compound  space group  system  theory  remark  result
PdAu3In2  C2/m  (100) surface, 5.9 Å film  BEEF-vdW  doubtful: the k-mesh, or the interpolation on it, may be too coarse  WF 4.56 eV
TaAlCo4  F-43m  -  PET-OMat-S (machine-learned potential)  -  E_form -0.26 eV per atom
MgCu2Zn10  P-1  Au substituting for Cu (site 2 of 2), 1 in 4  BEEF-vdW  doubtful: it includes the strain energy of another functional's geometry  substitutional energy -0.08 eV
Sr2Pd3CuSb4 (strontium palladium copper antimonide)  P-4m2  Sn substituting for Sb (site 3 of 3), on 1 of 16 sublattice sites  PET-OMAD-S (machine-learned potential)  -  substitutional energy 0.29 eV
Ca  -  slab cut parallel to the (0001) plane, thickness of about 13 Å, with substitution of the outermost Ca by La  r²SCAN  -  electronic DOS in a window of about ±0.2 eV centered on the Fermi energy 2.222 states/eV per atom
intermetallic SrCu3  -  slab cut parallel to the (11-20) plane, thickness of about 10 Å, with substitution of the outermost Cu by Ag  HSE  doubtful  electronic DOS in a window of about ±0.2 eV centered on the Fermi energy 0.365 states/eV per atom
HfZr2TiN2 (hafnium zirconium titanium nitride)  Amm2  O substituting for N (next to 2 Hf, 2 Ti and 2 Zr), on 1 of 8 sublattice sites  GGA-PBEsol  -  substitutional energy -1.45 eV
Pb3SeSn3Te5  P2/m  -  LAK  -  calculated ε(lowest unoccupied) − ε(highest occupied) 0.077 eV
intermetallic TiZnIn2  P4/mmm  Li substituting for Zn, on 1 of 8 sublattice sites  HSEsol  -  electronic DOS in a window of about ±0.4 eV centered on the Fermi energy 0.269 states/eV per atom
Nb2WS5Se  Cm  -  r2SCAN+D3(BJ)  -  avg. interlayer spacing 6.126 Å
AlGa3P2Sb2  P3m1  neutral P on the Al site, 32-atom supercell, elemental reference states  r²SCAN  -  energy of formation 2.10 eV
TaNb7N4 (tantalum niobium nitride)  P3m1  neutral N monovacancy (site 1 of 4), simulation box of 48 atoms  HSE  -  electronic DOS in a window of about ±0.4 eV centered on the Fermi energy 0.401 states/eV per atom